Q: What does GGA-PBEsol give for TiMo5Pt2 (space group P-4m2)?
A: The volume per atom is 15 Å³/atom.